DFT results

We ran GGA-PBEsol on a substitutional Cu impurity at the Cd site in CdMg3O4 in Pmn2_1, #31 (substitution level 1/4) and found that its ΔE_sub is 1.94 eV. When HgBe3S4 in P-43m, #215 is calculated with GGA-PBEsol, the Voigt-Reuss-Hill Poisson ratio ν_VRH is 0.299, the polycrystalline longitudinal sound velocity is 5.606 km/s, the polycrystalline transverse sound velocity is 3.002 km/s and the θD from elastic constants is 390.9 K. When the (100) surface of LaCuRhGe2 in I-4m2 (8.4 Å film) is calculated with r²SCAN, the γ_surf is 1.23 J m-2. When Ga2Rh3S2 in R-3m, #166 is calculated with HSE, the elastic stiffness c33 is 190.3 GPa, the elastic stiffness c44 is 55.31 GPa, the largest normal-mode wavenumber at the simulation cell's Brillouin-zone center is 457.2 cm^-1, the Voigt-Reuss-Hill Poisson ratio ν_VRH is 0.285, the polycrystalline longitudinal sound velocity is 5.208 km/s and the polycrystalline transverse sound velocity is 2.856 km/s. We ran GGA-PBEsol on a substitutional Mg impurity at the Sn site in fluorite-type Sn2Pt (substitution level 1/16) (remark: doubtful) and found that its ΔE_sub is -0.85 eV. When a neutral Ta vacancy defect in TaTi4N4 in I4/m, #87 (36-atom simulation cell) is calculated with HSE, the density of electronic states g(E) within roughly 0.4 eV on either side of the Fermi level is 0.287 states/eV per atom. When Hf substituting for Bi in SrAgBiSe3 in P21/m (1 in 4) is calculated with r²SCAN (remark: doubtful: the moment doesn't fit the electron count, so bands are partly filled on this k-mesh), the calculated max. energy gap near EF is 1.366 eV and the calculated energy gap between occupied and unoccupied states is 0.000 eV. When Pd2AgZn6 in P-62m is calculated with SevenNet-0 (machine-learned potential), the compression modulus is 91 GPa. We ran GGA-PBEsol on a substitutional Si impurity at the Co site in D019 Co3W in P6_3/mmc, #194 (substitution level 1/18) and found that its density of electronic states g(E) within roughly 0.4 eV on either side of the Fermi level is 0.845 states/eV per atom, its net spin magnetisation per cell is 0.000 μ_B and its maximum local spin moment is 0.000 μ_B. When SnHf3O8 in P2, #3 is calculated with TPSS, the me* is 1.07 mₑ. We ran GGA-PBEsol on a substitutional Sb impurity at the Ga site in Heusler GaMnCo2 in Fm-3m, #225 (substitution level 1/8) and found that its ΔE_sub is 0.58 eV. When a neutral F vacancy defect (4-fold site) in Li2KF3 in I4/mmm, #139 (pure-element reservoirs, 54-atom supercell) is calculated with SevenNet-l3i5 (machine-learned potential), the E_f is 4.61 eV. When Th2S2SeH2 in R-3m, #166 is calculated with rVV10, the compression modulus is 50 GPa. When a substitutional Hf impurity at the Nb site in Nb4O5 in P4_2/nmc, #137 (substitution level 1/16) is calculated with r2SCAN+SOC, the density of electronic states g(E) within roughly 0.4 eV on either side of the Fermi level is 0.283 states/eV per atom. When a (11-20) thin film of PdRh (roughly 10 Å in thickness, outermost Pd sites occupied by Au) is calculated with N12, the density of electronic states g(E) within roughly 0.2 eV on either side of the Fermi level is 1.679 states/eV per atom. We ran HSE on neutral interstitial Ti in PdTi5 in P4/mmm, #123 (24-atom simulation cell) and found that its density of electronic states g(E) within roughly 0.4 eV on either side of the Fermi level is 0.699 states/eV per atom. We ran SCAN on Ti substituting for Y (next to 12 Si) in Y2PtSi3 in P6/mmm (1 in 8) (remark: doubtful: it includes the strain energy of another functional's geometry) and found that its ΔE_sub is 2.25 eV. We ran GGA-PBEsol on a substitutional Fe impurity at the Ir site in IrTi3O in I4/mcm, #140 (substitution level 1/8) and found that its density of electronic states g(E) within roughly 0.4 eV on either side of the Fermi level is 0.767 states/eV per atom. When η2-CuAl is calculated with r2SCAN+SOC, the density of electronic states g(E) within roughly 0.4 eV on either side of the Fermi level is 0.196 states/eV per atom. We ran HISS on NaCr3O8 in C2/m and found that its calculated max. energy gap near EF is 3.897 eV, its calculated energy gap between occupied and unoccupied states is 3.897 eV and its maximum local spin moment is 2.569 μ_B. When MoNbTa2Se8 in P-6m2, #187 is calculated with r²SCAN, the density of electronic states g(E) within roughly 0.4 eV on either side of the Fermi level is 0.514 states/eV per atom. We ran WC on In2Ga3Al2P7 in R3m (remark: doubtful: it includes the strain energy of another functional's geometry) and found that its E_form is -0.37 eV per atom. When AlAg5(10-10) in P-3m1, #164 (10.0-Å-thick slab) is calculated with GGA-PBEsol, the workfunction is 4.32 eV. When cesium hexafluoroaurate(11-20) in R-3, #148 (11.9-Å-thick slab) is calculated with r2SCAN+SOC, the IP is 8.96 eV.